Calculated properties

Y₂AgAl in P4/mmm was studied in r²SCAN, where its lightness in the CIE L*a*b* color space equals 75, its CIELAB a* equals 1, its CIELAB b* (+ yellow, − blue) equals 5 and its chroma (C*ab) equals 5.

ZrTiSbAs in P-3m1 was studied in r²SCAN, where its ΔEf equals -0.98 eV/atom.